{"formula": "monoclinic Zr4Ti2Ga3C3", "sg": "#15", "xc": "DFT (r2SCAN)", "Zr 4d PDOS per atom integrated over occupied states": 2.9, "centre of gravity of the occupied Zr 4d states with respect to the Fermi energy [eV]": -2.53, "Ti 3d PDOS per atom integrated over occupied states": 2.7, "centre of gravity of the occupied Ti 3d states with respect to the Fermi energy [eV]": -2.10, "Ga 4s PDOS per atom integrated over occupied states": 1.2, "centre of gravity of the occupied Ga 4s states with respect to the Fermi energy [eV]": -5.99}